Crystal  Space group  System  Theory  Remark  Calculated smallest direct gap [eV]  measured
CdInAlSe3Te  P1  -  evGW0@r²SCAN  -  2.481  -
tetragonal Rb2TaSI5  I4mm, #107  -  rSCAN  -  1.204  -
rhombohedral magnesium indium aluminum oxide (MgInAlO4)  R3m, #160  -1% uniaxial strain along [0001]  HSE06  -  4.568  -
monoclinic cadmium zinc tungsten oxide (CdZn3W4O16)  P2, #3  -  HISS  -  5.237  -
MgAs2O6  C2/m  on the lattice of MgV2O6  N12  -  2.162  -
In3AlAs4  R3m  -  HISS  -  1.246  -
skutterudite iridium triantimonide  -  -0.8% biaxial strain in the (111) plane  sX-LDA  doubtful: the gap is so narrow that the bands may be crossed or inverted  0.021  -
rhombohedral sodium titanium bismuth oxide (NaTi2BiO6)  R3, #146  -  r²SCAN+D3(BJ)-ATM  -  3.180  Na0.5Bi0.5TiO3 (alloy, R3c): optical gap = 3.03 eV (ceramic, UV-visible)
NaH  R3m  -  HSE06  -  4.575  -
rhombohedral radium palladium bromide (RaPdBr6)  R-3m, #166  -  PBEsol  doubtful: the gap is so narrow that the bands may be crossed or inverted  0.020  -
rhombohedral SnPS3  R-3, #148  -1% uniaxial strain along [11-20]  evGW0@PBEsol  -  2.543  -
tetragonal zinc hafnium nitride (ZnHfN2)  I-42d, #122  -  DD-r²SCANH  -  4.096  -
orthorhombic MgZn3Se3Te  Amm2, #38  +3% biaxial strain in the (001) plane  r2SCAN  -  1.699  -
InGaPAs  Pmm2  -  HSE06  -  1.124  -
AgAuS  P21/m  +1% biaxial strain in the (100) plane  r²SCANh  -  0.861  -
monoclinic TiGe3O8  C2/m, #12  on the lattice of SnGe3O8  r2SCAN  -  2.244  -